Computed values

formula; space group; theory; refractive index at long wavelengths; electronic permittivity; refractive index at 589 nm; birefringence at long wavelengths; birefringence at 589 nm; onset of direct absorption at 1 per μm [eV]
RuNiZr2Sb2; #122; r2SCAN shifted to the HSE06 gap; 4.08; 16.7; 5.33; 0.009; 0.505; 1.49